Calculated properties

formula; space group; case; theory; result
Cd2HgS3; P1, No. 1; Cu_Hg, 1 in 6; r²SCAN; "length of lattice vector a 5.851 angstrom; b-axis length 7.169 angstrom; length of lattice vector c 8.274 angstrom; average of the 4 shortest interatomic distances from the doping site 2.311 angstrom; lattice volume change on a per-atom basis -2.181 %"
MgZn2S2Te; P3m1; -; r²SCAN; "length of lattice vector a 4.059 angstrom; length of lattice vector c 9.896 angstrom"